Q: What does r2SCAN give for Cr<sub>3</sub>Si (space group Fm-3m) ([001] axis strained uniaxially by +0.8%) (remark: doubtful; without LO-TO splitting)?
A: The top zone-centre optical mode is 358 cm⁻¹.

Task: estimate the PET-OMAD-S (machine-learned potential) result for Pt3SiGe4 (space group R3m) (remark: without LO-TO splitting).
Answer: top zone-centre optical mode 334 cm⁻¹

Q: What does PET-OMAD-S (machine-learned potential) give for Al<sub>5</sub>PAs<sub>3</sub>Sb (space group Imm2) (remark: without LO-TO splitting)?
A: The top zone-centre optical mode is 407 cm⁻¹.

Task: estimate the LDA result for ZrHfN2 (space group P-6m2) (remark: without LO-TO splitting).
Answer: top zone-centre optical mode 676 cm⁻¹

Task: estimate the PBEsol result for AlGa<sub>2</sub>NAs<sub>2</sub> (space group Imm2) (remark: without LO-TO splitting).
Answer: top zone-centre optical mode 484 cm⁻¹

Task: estimate the MACE-MPA-0 (machine-learned potential) result for Hf<sub>2</sub>Rh (space group I4/mcm) (remark: without LO-TO splitting).
Answer: top zone-centre optical mode 202 cm⁻¹

Task: estimate the HISS result for Ba2LaRuO6 (space group R-3) ((0001)-plane biaxial strain: +0.75%) (remark: not the ground state; without LO-TO splitting).
Answer: top zone-centre optical mode 784 cm⁻¹

Q: What does PBEsol give for Sr<sub>2</sub>Ca<sub>2</sub>P<sub>2</sub>S (space group I4/mmm) (remark: without LO-TO splitting)?
A: The top zone-centre optical mode is 468 cm⁻¹.